Computed values

ωB97X-D3(BJ) predicts that the homogeneous gas-phase protolytic reaction between GaH(C$_2$H$_5$)$_2$ and H$_2$ producing GaH$_2$(C$_2$H$_5$) and C$_2$H$_6$ has a d(Ga–H) of the new bond in the first product of 1.57 Å, a Mayer bond order of the new Ga-H bond in the first product of 0.95, a Hirshfeld charge of Ga in the first product of 0.42 e, a length of the newly formed H–C bond in the second product of 1.10 Å and a H-C Mayer BO (bond formed, product 2) of 0.98. ωB97X-D3(BJ) gives gaseous GaH2(hmds)⁻ (doublet, anion of: (bis(trimethylsilyl)amido)dihydridogallium) a center–ligand internuclear distance R(Ga–H) of 1.622 Å, an internuclear separation R(Ga–N) of 1.985 Å, a H-Ga-H bond angle of 112 degrees, a H-Ga-N bond angle (min.) of 106 degrees and a maximum H-Ga-N angle of 108 degrees.